Simulation summary

We ran r2SCAN on CsGa3(SeO3)2F6 [P63mc] (at 600 K) and found that its frequency below which heat is carried in 100 nm grains (50%) is 43 cm-1 and its frequency below which heat is carried in 100 nm grains (90%) is 279 cm-1.
When tetragonal plutonium(V) fluoride [I4/m] is calculated with r²SCAN+rVV10, the mean phonon frequency (Pu) is 132 cm-1 and the mean phonon frequency (F) is 275 cm-1.
When orthorhombic ZrBa3F10 [Cmcm] is calculated with r2SCAN, the rms displacement along one axis at 0 K (Ba) is 0.039 Å, the rms displacement along one axis at 0 K (Zr) is 0.035 Å and the rms displacement along one axis at 0 K (F) is 0.067 Å.
When hexagonal cadmium(II) telluride [P6_422] is calculated with r2SCAN, the rms displacement along one axis (Cd, 0 K) is 5.0 pm, the rms displacement along one axis (Cd, 300 K) is 16.2 pm, the rms displacement along one axis (Te, 0 K) is 4.2 pm and the rms displacement along one axis (Te, 300 K) is 12.4 pm.
We ran HSE06 on tetragonal Ni4Ti3Sb4 [I-42m] and found that its electronic permittivity is 18.9, its refractive index is 4.35, its birefringence is 0.027, its reflectance below the gap is 0.392 and its electronic polarisability is 41.1 Å³ per formula unit.
We ran r2SCAN on NaScS2 [R-3m] and found that its mean longitudinal polar phonon is 45 meV.
When orthorhombic bismuth sesquioxide [Pbcn] is calculated with r2SCAN, the highest polar longitudinal frequency is 595 cm-1.
When tetragonal Bi2LuO4Br [P4/mmm] is calculated with r2SCAN, the highest mode slope is 4.4 cm-1/GPa, the highest mode Gruneisen parameter is 0.54, the least Gruneisen parameter of modes from 50 cm-1 is 0.32 and the bulk modulus is 69 GPa.